Simulation summary

Q: What does r²SCAN+rVV10 give for Na₄Al₃Si₃O₁₂(OH) (R3c, rhombohedral)?
A: The theoretical band gap is 4.71 eV.

Task: estimate the DFT-r2SCAN result for V₆SiC₃(102̄) (P2₁/m, monoclinic).
Answer: surface energy 2.36 J/m²